First-principles data

Formula  Space group  Theory  net magnetization [Bohr magnetons per atom]
MoPt2-type WPt2  -  r2SCAN  0.0
Ca2Pd2Ge  Fdd2  r2SCAN  0.0
SnTaSe2  P-6m2  r2SCAN+rVV10  0.0
tetradymite-type Bi2Te2Se  R-3m  rev-vdW-DF2  0.0